Q: What does optB88-vdW on rev-vdW-DF2 geometries give for an ordered monolayer of the thiol C11H22S (R-SH → RS* + ½ H2, R = undec-10-enyl) on pristine W(110) (coverage 4.04 molecules nm⁻², 2 per surface cell) (remark: not checked against measurements; noisy by about 0.05 eV)?
A: The bare-surface work function Φ0 is 5.07 eV.

Q: What does optB88-vdW on rev-vdW-DF2 geometries give for an ordered monolayer of the amine C12H27N (R-NH2 → RNH2*, R = dodecyl) on pristine Ru(0001) (coverage 4.54 molecules nm⁻², 2 per surface cell) (remark: not checked against measurements; noisy by about 0.05 eV)?
A: The bare-surface work function Φ0 is 5.32 eV.

Task: estimate the optB88-vdW on rev-vdW-DF2 geometries result for an ordered monolayer of the thiol C4H10S (R-SH → RS* + ½ H2, R = butyl) on pristine Mo(110) (coverage 4.09 molecules nm⁻², 2 per surface cell) (remark: not checked against measurements; noisy by about 0.05 eV).
Answer: bare-surface work function Φ0 4.85 eV

Q: What does r2SCAN+rVV10 on rev-vdW-DF2 geometries give for an ordered monolayer of the thiol C6H6S (R-SH → RS* + ½ H2, R = phenyl) on pristine Cu(100) (coverage 5.26 molecules nm⁻², 2 per surface cell) (remark: not checked against measurements)?
A: The bare-surface work function Φ0 is 4.66 eV.